Calculated properties

SiBrCl₃ surface species on a NbSi₂(101̄2) slab with silicon termination
functional: rev-vdW-DF2
Cl-Si bond length within the adsorbate: 2.04 Å
Si-Br bond length within the adsorbate: 2.21 Å

SiClI₃ surface species on a CoSi₂(111) slab with silicon termination
functional: rev-vdW-DF2
Cl-Si bond length within the adsorbate: 2.05 Å
Si-I bond length within the adsorbate: 2.46 Å

SiH₂Cl₂ adsorbate on IrSi(011) with Si termination, indexed with axes b < a < c
functional: rev-vdW-DF2
remark: some starts fell apart, so it may be short-lived
Cl-Si bond length within the adsorbate: 2.06 Å
longest Si-H bond length within the adsorbate: 1.52 Å